Computed values

| formula | case | method | remark | result |
|---|---|---|---|---|
| amorphous InGaZnO4 (cooled at 3 K/ps) | metal atom (of those within 4 Å) whose 1s level changes most at interstitial H (charge +1) | HSE06 ΔSCF on r2SCAN geometries | not checked against measurements; a learned potential made the glass; without the cell's charged background, about 0.2 eV higher per unit of positive charge; some sites include a lasting rearrangement of the glass | core-level In 3d binding-energy shift (relative to its element's mean in the defect-free film, mean over the 7 sites where it's bonded to 5 O) 0.42 eV; core-level In 3d binding-energy shift (relative to its element's mean in the defect-free film, mean over the 8 sites where it's bonded to 6 O) 0.08 eV |
| a-HfO2 on a-In2O3 | In atom (bonded to 4 O at 2.06 to 2.16 Å; 0.9 Å into the amorphous HfO2 from the interface) in a stack | HSE06 ΔSCF | atoms' shifts narrowly missed their lab check; one small model of the interface; includes this model's interface dipole | core-level In 3d binding-energy shift (relative to the mean line inside the amorphous In2O3) 0.28 eV |
| amorphous 10:1:1 indium-gallium-zinc oxide | In atom (with a share of the trapped electrons; neighbours O at 2.07, 2.08 and 2.20 Å; nearest metal Zn at 3.06 Å; 2.7 Å from the defect) at interstitial H (charge -1; as a hydroxyl; nearest metals In at 2.6 Å, In at 2.6 Å, In at 2.6 Å, In at 2.7 Å and In at 3.4 Å) | HSE06 ΔSCF on r2SCAN geometries | not checked against measurements; a learned potential made the glass; it may ionize in a larger cell; metals trap two of the electrons, and in HSE06 such forms are almost never as stable as charge +1; without the cell's charged background, about 0.2 eV higher per unit of positive charge | core-level In 3d binding-energy shift (relative to its element's mean in the defect-free film) -0.90 eV |
| amorphous indium gallium oxide with an atomic In:Ga ratio of 3:1 | In atom (with a share of the trapped electrons; neighbours O at 2.08, 2.22, 2.26 and 2.29 Å; nearest metal In at 2.88 Å; 1.91 Å from the defect) at an O vacancy (charge 0; the missing O was bonded to 3 In and 1 Ga; nearest metals In at 1.9 Å, In at 2.2 Å, In at 2.5 Å, Ga at 3.1 Å and Ga at 3.5 Å) | r2SCAN ΔSCF | not checked against measurements; a learned potential made the glass; it may ionize in a larger cell; includes a lasting rearrangement of the glass | core-level In 3d binding-energy shift (relative to its element's mean in the defect-free film) -0.52 eV |